DFT results

crystal	symmetry	case	functional	remark	result	observed
C2/m Ga2O3(100) on Pbcn Rh2S3(100)	-	-	r2SCAN+rVV10	-	work of interfacial separation 0.683 J m⁻²; minimum distance across the interface d_min 2.38 Å; interface dipole potential -0.526 eV	-
Li in contact with InGaAs2(110)	-	-	r2SCAN with HSE06 band edges	this method failed a lab check: a barrier's change between two contacts on one III–V crystal; this method failed a lab check: a barrier's change between two nitrides or other such compounds on Si or Ge	electron Schottky barrier -0.769 eV; hole Schottky barrier 1.29 eV	-
I41/amd Sn(101) on Im-3m W(110), fit 2	-	-	r2SCAN+rVV10	-	work of interfacial separation 2.95 J m⁻²; minimum distance across the interface d_min 2.77 Å; V_CPD -0.662 eV	-
bcc W(110)/BaO(100)	-	-	r2SCAN+rVV10	-	minimum distance across the interface d_min 1.83 Å; interface dipole potential 3.13 eV	-
Pd3S(110)/Cu(100), lattice match 4	-	-	r2SCAN+rVV10	-	work of interfacial separation 2.91 J m⁻²; minimum distance across the interface d_min 2.42 Å; V_CPD 0.305 eV	-
LaCuO3(01-12)/Cu(100), lattice match 2	-	-	r2SCAN+rVV10	-	work of interfacial separation 3.30 J m⁻²; minimum distance across the interface d_min 1.92 Å; V_CPD 1.92 eV	-
BN on SnSe2	-	-	r2SCAN+rVV10 with HSE06 band edges	this method failed a lab check: barrier for holes	valence-band edge of SnSe2 above that of BN 0.228 eV	-
Rh(110)/Cu(111), lattice match 3	-	-	r2SCAN+rVV10	-	work of interfacial separation 3.74 J m⁻²; minimum distance across the interface d_min 2.42 Å; V_CPD -0.402 eV	-
Al(110)/SrTa2O6(100)	-	-	r2SCAN+rVV10	this method failed a lab check: work of separation	work of interfacial separation 1.34 J m⁻²	-
Ag(110) contact on CuInSe2(110)	-	-	r2SCAN+rVV10 with HSE06 band edges	this method failed a lab check: a barrier's change between two metals on one substrate	electron Schottky barrier 0.0260 eV; hole Schottky barrier 0.716 eV	-
Li2O(110) (antifluorite structure) with a Bi(0001) overlayer	-	-	r2SCAN+rVV10	this method failed a lab check: a work of adhesion's change between two substrates	work of separation (WoS) 0.340 J m⁻²; work of adhesion (limited to the metal's work of cohesion) 0.339 J m⁻²; contact angle 84.8 deg	-
Pt(111)/In4Sn3O12(001)	-	-	r2SCAN+rVV10	this method failed a lab check: work of separation	work of interfacial separation 1.48 J m⁻²	-
Cu(100)/Ba3Nb2O8(01-12), lattice match 3	-	-	r2SCAN+rVV10	this method failed a lab check: work of separation	work of interfacial separation 0.723 J m⁻²	-
Y3Ge4(001)/Ge2ON2(110), lattice match 2	-	-	r2SCAN+rVV10	this method failed a lab check: work of separation	work of interfacial separation 2.26 J m⁻²	-
BaSnO3/BaHf0.5Ti0.5O3 on BaSnO3(001)	-	-	a dielectric-dependent hybrid + spin-orbit coupling	-	valence-band edge of BaSnO3 above that of BaHf0.5Ti0.5O3 -0.449 eV; theoretical energy gap of BaSnO3 3.03 eV; theoretical energy gap of BaHf0.5Ti0.5O3 4.13 eV	-
CdI2 on WSi2N4	-	-	HSE06 with r2SCAN's spin-orbit shift	-	theoretical energy gap of WSi2N4 2.73 eV; theoretical energy gap of CdI2 3.12 eV	-
Na(110)/CuAlSe2(101)	-	-	r2SCAN+rVV10	-	minimum distance across the interface d_min 2.80 Å; interface dipole potential -1.33 eV	-
HfNBr on Mo0.5W0.5Se2	-	-	r2SCAN+rVV10 with HSE06 band edges	-	conduction-band edge of HfNBr above that of Mo0.5W0.5Se2 -0.356 eV	-
CsSO2F	#11	-	r2SCAN+rVV10	-	B_0 18 GPa	-
single-layer MoSe2 supported on ZrC(100)	-	-	r2SCAN+rVV10 with HSE06 band edges	this method failed a lab check: a barrier's change between two contacts, against spectra	electron Schottky barrier 0.337 eV; hole Schottky barrier 1.47 eV	-
Cmc21 Cs2Se3(110) on P-1 HfZrO4(110) [baddeleyite (110)]	-	-	r2SCAN+rVV10	-	work of interfacial separation 0.535 J m⁻²; minimum distance across the interface d_min 2.75 Å; interface dipole potential -0.660 eV	-
IrO2(100) contact on Si(110)	-	-	r2SCAN+rVV10 with HSE06 band edges	this method failed a lab check: a barrier's change between two metals on one substrate	electron Schottky barrier 0.837 eV; hole Schottky barrier 0.279 eV	-
Al2O3(100) (β-gallia structure) with an Al(111) overlayer	-	-	r2SCAN+rVV10	this method failed a lab check: a work of adhesion's change between two substrates	work of separation (WoS) 0.350 J m⁻²; work of adhesion (limited to the metal's work of cohesion) 0.351 J m⁻²; contact angle 131 deg	Al on Al2O3: work of adhesion = 0.95 J/m² (liquid metal, sessile drop)
cubic LaAlO3(100)/CaMoO4(001)	-	-	r2SCAN+rVV10	-	work of interfacial separation 1.54 J m⁻²; minimum distance across the interface d_min 1.95 Å; interface dipole potential -0.354 eV	-
Fm-3m Co(111) on P63/mmc MoS2(0001)	-	-	r2SCAN+rVV10	-	minimum distance across the interface d_min 2.17 Å; interface dipole potential 0.374 eV	-
K2SO4(100)/Si(110), lattice match 3	-	-	r2SCAN+rVV10	-	work of interfacial separation 0.207 J m⁻²; minimum distance across the interface d_min 3.26 Å; interface dipole potential -0.725 eV	-
I4/mmm Cs2HgO2(001) on Fd-3m Si(100)	-	-	r2SCAN+rVV10	-	minimum distance across the interface d_min 3.82 Å; interface dipole potential -2.04 eV	-
single-layer SnS supported on Ta2Se	-	-	r2SCAN+rVV10	-	unrelaxed interfacial cleavage energy 0.348 J m⁻²; vertical distance between the monolayer and the surface 3.23 Å; work function Φ of the contact 3.78 eV; vacuum level shift on adding the 2D layer 0.104 eV	-
SnO2(100)/InGaP2(100) [zincblende (110)] interface	-	-	r2SCAN+rVV10 with HSE06 band edges	-	valence-band edge of SnO2 above that of InGaP2 -3.02 eV; conduction-band edge of SnO2 above that of InGaP2 -1.95 eV	-
LaZn5(11-21)/ZrN(100)	-	-	r2SCAN+rVV10	-	work of interfacial separation 1.59 J m⁻²; minimum distance across the interface d_min 2.11 Å; V_CPD 1.73 eV	-
P63/mmc WS2(0001) on P42/mnm TiO2(101)	-	-	r2SCAN+rVV10 with HSE06 band edges	-	valence-band edge of WS2 above that of TiO2 1.98 eV; conduction-band edge of WS2 above that of TiO2 0.109 eV	-
OsSi2	Cmce	(101) surface	r2SCAN	-	surface formation energy 1.74 J m⁻²	-